With PBEsol+SOC, we obtain for AuGaNiPt (space group #123) (SL with (m, n) = (2, 2)) (remark: doubtful) a density of states within about 0.4 eV of the Fermi level of 0.715 states/eV per atom.